First-principles data

formula; space group; case; theory; volume [Å³ per atom]
tetragonal Mg2SnSiN4; I-4; uniaxial strain ∥ [001]: -2%; DFT (PBEsol); 12.2
triclinic Y2Ag2MgGa2; P1; Cm ordering; r2SCAN meta-GGA; 20.9
LuBi; Pm-3m; -; rMS-RPBEl; 27.5
RbNiO6I; P312; -; PET-OMat-S (machine-learned potential); 15.9